Formula & Space group & System & Method & Result \\
\hline
WTi$_{2}$ & #139 & - & DFT (PBEsol) & cell volume per atom 16.0 A^3/atom \\
Hf$_{3}$ZrO$_{8}$ & #1 & (001) biaxial strain, ε = -0.75% & DFT (r2SCAN) & harmonic average of the effective mass of holes over crystal directions 1.976 mₑ; strain energy 1.958 meV atom⁻¹; mean in-plane stress (negative in compression) -3.443 GPa \\